crystal & space group & case & method & N(E) within ~0.2 eV of E$_{F}$ [states/eV per atom] \\
\hline
CMoSi$_{2}$TaY$_{2}$ & Cm, no. 8 & constrained to the Y$_{2}$CrMoCSi$_{2}$ lattice & DFT-HSE06 & 0.280 \\